Q: What does r2SCAN give for Cs3AuIn6 in Pm-3m?
A: The shear modulus G is 14 GPa and the elastic modulus is 33 GPa.

Q: What does r2SCAN give for MnRu3 in Pmmn?
A: The net magnetic moment μ is 0.00 Bohr magnetons per atom.

Task: estimate the r2SCAN result for titanium dioxide in Pn-3m.
Answer: net magnetic moment μ 0.00 Bohr magnetons per atom

Q: What does r2SCAN give for iron(III) selenide in Pmmn?
A: The atomic volume is 25.1 Å3/atom.

Task: estimate the PBEsol+DMFT at 600 K with U = 11 eV, paramagnetic result for MgCoO3 in P-1 (u: 11.0, double counting: following, bands: pbesol, kelvin: 600).
Answer: DMFT spectral gap in the paramagnetic state 0.0 eV, largest persistent on-site moment along one axis in the paramagnetic DMFT solution 1.01 μ_B and largest DMFT instantaneous on-site magnetic moment (z component) 1.57 μ_B

In experiments on LuFe4B (P6/mmm), the saturation moment per atom is 0.87 μB (CeCo4B type, 4.2 K).
Q: What does r2SCAN give for LuFe4B in P6/mmm?
A: The largest atomic magnetic moment is 2.77 μ_B, the volume magnetization μ0M is 1.28 T, the spin polarization ratio at the Fermi energy (absolute value) is 7 % and the energy by which FM order is favored over the best competing order is 26 meV per magnetic atom.

Task: estimate the r2SCAN+rVV10 result for PtSb2S4 in P21/c.
Answer: D_calc 5.74 g/cm3, decomposition energy (negative if stable) 12 meV atom⁻¹ and atomization energy per atom 3.80 eV/atom

Q: What does r2SCAN give for the (11-3) surface of Cu3GeO4 in C2/m?
A: The specific surface energy is 0.94 J m⁻².

Q: What does r2SCAN give for BeGa2SiN4 in Pna21?
A: The D_calc is 4.95 g/cm3, the decomposition energy (negative if stable) is 29 meV atom⁻¹ and the atomization energy per atom is 5.16 eV/atom.

Q: What does r2SCAN+rVV10 give for LaHfSbO6 in C2?
A: The D_calc is 7.10 g/cm3, the decomposition energy (negative if stable) is 46 meV atom⁻¹ and the atomization energy per atom is 6.42 eV/atom.

Q: What does r2SCAN+U give for CoAlO3 in R3c?
A: The shear modulus G is 167 GPa and the elastic modulus is 414 GPa.

Q: What does r2SCAN give for Fe3Al2B2 in Cmmm?
A: The shear modulus G is 123 GPa and the elastic modulus is 299 GPa.

Task: estimate the r2SCAN result for TiPt in P21/m.
Answer: formation energy from the elements -1.01 eV/atom

Q: What does r2SCAN give for Heusler Pd2MnAl in Fm-3m?
A: The B0 is 155 GPa.

Q: What does r2SCAN give for CaPtH6 in P63mc?
A: The shear modulus G is 14 GPa and the elastic modulus is 37 GPa.

Q: What does r2SCAN+rVV10 give for Ag3As2 in P-3m1?
A: The formation energy from the elements is 0.26 eV/atom.

Q: What does r2SCAN give for AuAlWO6 in P21/c?
A: The D_calc is 7.79 g/cm3, the decomposition energy (negative if stable) is 94 meV atom⁻¹ and the atomization energy per atom is 5.45 eV/atom.

Q: What does r2SCAN give for InTi3N5 in Cmcm?
A: The formation energy from the elements is -1.22 eV/atom.

Q: What does r2SCAN give for Zr2WMn2Fe in Cmcm?
A: The largest atomic magnetic moment is 2.97 μ_B, the volume magnetization μ0M is 0.00 T, the spin polarization ratio at the Fermi energy (absolute value) is 0.00 % and the energy by which FM order is favored over the best competing order is -25 meV per magnetic atom.

Task: estimate the r2SCAN result for SrNi5 in P6/mmm.
Answer: atomic volume 14.2 Å3/atom

Q: What does the RPA on formation and cohesion (on r2SCAN's orbitals) give for Al2WO6 in P42/mnm?
A: The RPA cohesive energy is 6.12 eV/atom and the RPA formation energy is -2.83 eV/atom.

Q: What does r2SCAN+rVV10 give for AlGeBi in Pm?
A: The atomic volume is 25.2 Å3/atom.

Q: What does HSE06 give for Na3Si3N5 in Cm?
A: The theoretical VBM–CBM gap is 3.68 eV.

Q: What does r2SCAN give for the (11-23) surface of Cs4(CN)I3 in R3m?
A: The specific surface energy is 0.12 J m⁻².

Task: estimate the r2SCAN result for Y5C3P in Cmcm.
Answer: net magnetic moment μ 0.00 Bohr magnetons per atom

Measurements on CuFe2O4 (tetragonal, I41/amd) find a formation enthalpy of -969 kJ/mol (298 K).
Task: estimate the r2SCAN+U result for tetragonal CuFe2O4 in I41/amd.
Answer: formation energy from the elements -1.36 eV/atom

Q: What does r2SCAN give for Hf2SiAs3 in P-4m2?
A: The net magnetic moment μ is 0.00 Bohr magnetons per atom.

Q: What does r2SCAN+U give for Sr2CrF6 in P4/mbm?
A: The atomic volume is 17.0 Å3/atom.

Task: estimate the r2SCAN+rVV10 result for CrPoI in F-43m.
Answer: atomic volume 31.1 Å3/atom

Task: estimate the r2SCAN result for ZrFeCo4Al2 in I41/amd.
Answer: net magnetic moment μ 0.75 Bohr magnetons per atom

Q: What does r2SCAN+U give for LiNiRhO4 in Imma?
A: The net magnetic moment μ is 0.00 Bohr magnetons per atom.

Task: estimate the r2SCAN result for Na3La9Gd4Ru4I20 in P1.
Answer: B0 16 GPa